optPBE-vdW gives Sc6In2CN (P4/mmm) (+2.25% shear strain between [110] and [001]) a density of states within about 0.2 eV of the Fermi level of 0.395 states/eV per atom.